Simulation summary

formula, symmetry, system, functional, result
HgZnBeTe3, C2221, -, r2SCAN+rVV10, formation energy from the elements -0.37 eV/atom
LiLa2AgTe4, P-4, -, r2SCAN+rVV10, magnetic moment 0.00 μ_B/atom
chalcopyrite AgAlS2, I-42d, -, "r2SCAN's bands and phonons, by Fröhlich's formula", "larger of the electron and hole Fröhlich coupling constants, using r2SCAN phonons 1.3"
Ba2Au2Ge, Cmcm, -, r²SCAN, mass density 7.99 g/cm3; energy relative to the most stable decomposition products 62 meV per atom; cohesive energy (E_coh) 3.67 eV/atom; density of states at the Fermi level 0.53 per eV per atom
Pr2IrAg, P21/m, -, r²SCAN, mean atomic volume 25.8 Å^3/atom
Ag2CdSnSe2S2(110) slab, Pc, -, r2SCAN+rVV10, E_surf 0.38 J m-2
cubic Lu2Ge2O7, -, -, HSE06, calculated smallest valence-to-conduction band separation at the same k-point 5.49 eV; calculated band gap with SOC 5.29 eV
Mg3Zn16AlO(OH)20F19, P1, -, r²SCAN, calculated E_g 3.58 eV
Sr2Pt2Al, P21/c, -, r²SCAN, magnetic moment 0.00 μ_B/atom
KCa23Zr3TaO32, Amm2, -, r2SCAN0, formation energy from the elements -3.28 eV/atom
Ga3F8, I4/mmm, -, r²SCAN, mean atomic volume 17.3 Å^3/atom
B14As3P11, R3m, -, r2SCAN+rVV10, incompressibility 165 GPa
In3SbSe3, Pm, -, r2SCAN+rVV10, mass density 5.30 g/cm3; energy relative to the most stable decomposition products 16 meV per atom; cohesive energy (E_coh) 3.24 eV/atom
RbHf5N6, P-3m1, -, r²SCAN, mean atomic volume 13.0 Å^3/atom
Mg5CdS6, C2/m, phosphorus on the sulfur site (P_{S}), "r2SCAN, against HSE06's band edges", donor depth below E_c 2.32 eV; deepest defect level measured from the nearest band edge 1.02 eV; dopant acceptor level above the VBM 1.02 eV
Zr2WRe3(10-17) slab, R-3, -, r²SCAN, E_surf 3.10 J m-2
cementite-type Fe3B, -, -, r²SCAN, mean atomic volume 9.9 Å^3/atom
Na3AsSe3, P213, -, r2SCAN+rVV10, magnetic moment 0.00 μ_B/atom
D019 Fe3Sn(10-10) slab, -, -, r²SCAN, work function φ 4.52 eV
NiSnSi2O6, C2/c, -, r2SCAN+U, highest magnetic moment on any atom 1.74 Bohr magnetons; magnetization 0.00 T; FM stabilisation energy against the most favourable competing order -2 meV per magnetic atom
Y18FeMo5O36, P-3, -, r2SCAN+U, mass density 5.31 g/cm3; energy relative to the most stable decomposition products 9 meV per atom
Zr4N2H(31-1) slab, C2/m, -, r²SCAN, E_surf 1.68 J m-2
SrBiGe(OH)Se3, C2/m, -, r2SCAN+rVV10, mass density 5.64 g/cm3; energy relative to the most stable decomposition products 113 meV per atom; cohesive energy (E_coh) 3.78 eV/atom
Cs3BiO, Cm, -, r2SCAN+rVV10, magnetic moment 0.00 μ_B/atom